Compound	Space group	Method	Remark	Energy of mixing from CsKZn2Sb2 and CsKZn2P2 in the P-3m1 structure [meV/atom]
monoclinic CsKZn₂SbP	C2/m	HSE06	doubtful: it includes the strain energy of another functional's geometry	20.82